DFT results

When neutral interstitial La (La(i)) in La2 Mg1 Rh4 Si3 (#115) (30-atom cell) is calculated with HISS, the DOS within ~0.4 eV of E_F is 0.349 states/eV per atom.

We ran vdW-DF-cx on a substitutional Sn impurity at the Ge site (Sn(Ge)) (4-fold site) in Au4 Ge3 Mg1 Sr2 (#21) (1 in 9) and found that its DOS within ~0.4 eV of E_F is 0.404 states/eV per atom.

We ran GAM on Ag3 Hf2 Pd1 (#99) and found that its DOS within ~0.4 eV of E_F is 0.474 states/eV per atom.

When Hf1 Pt1 Te8 Zr2 (#156) is calculated with r2SCAN+D3(BJ), the DOS within ~0.4 eV of E_F is 0.231 states/eV per atom.

We ran r2SCAN on Ca3 In4 N4 Zn1 (#107) (remark: doubtful) and found that its DOS within ~0.4 eV of E_F is 0.101 states/eV per atom.

When Au2 Fe1 Zn1 (#225) is calculated with MS2, the DOS within ~0.4 eV of E_F is 0.550 states/eV per atom, the spin polarization near E_F is -49.44 % and the largest atomic spin magnetic moment is 2.869 μ_B.

We ran MS-B86bl on La1 Pt4 (#139) and found that its DOS within ~0.4 eV of E_F is 1.032 states/eV per atom.

When a substitutional Ga impurity at the In site (Ga(In)) (site 1 of 2) in In1 Sb1 (#63) (8.33% Ga) is calculated with SOGGA (remark: doubtful: the k-mesh, or the interpolation on it, may be too coarse), the DOS within ~0.4 eV of E_F is 0.413 states/eV per atom.

We ran r2SCAN on a neutral Cu-on-Ge antisite in Cu3Ge (P63/mmc) (24-atom cell) and found that its DOS within ~0.4 eV of E_F is 0.281 states/eV per atom.

When a substitutional Cu impurity at the Ga site (Cu(Ga)) in Ga1 Ge1 La1 Rh2 (#107) (1 in 5) is calculated with HSE06, the DOS within ~0.4 eV of E_F is 0.388 states/eV per atom.

When a neutral vacancy on the Sn sublattice (V(Sn)) in In1 Sn1 Sr2 (#225) (32-atom cell) is calculated with r2SCAN, the DOS within ~0.4 eV of E_F is 0.578 states/eV per atom.

We ran r2SCAN+SOC on Ge1 P1 Pd2 Sr1 (#107) and found that its DOS within ~0.4 eV of E_F is 0.450 states/eV per atom.

We ran r2SCAN on a substitutional Zn impurity at the Pt site (Zn(Pt)) in La2 Pt2 Sc1 (#127) (1 in 12) and found that its DOS within ~0.4 eV of E_F is 1.002 states/eV per atom.

When Ta5VCo10 (Immm) is calculated with HSE06, the DOS within ~0.4 eV of E_F is 0.338 states/eV per atom, the spin polarization near E_F is 29.83 % and the largest atomic spin magnetic moment is 1.403 μ_B.

We ran r2SCAN on a substitutional Ni impurity at the Pt site (Ni(Pt)) in Ge4 Pd2 Pt1 (#166) (1 in 4) and found that its DOS within ~0.4 eV of E_F is 0.359 states/eV per atom.

When SrCo4Ge6 (I-42m) is calculated with HSE06, the DOS within ~0.4 eV of E_F is 0.252 states/eV per atom.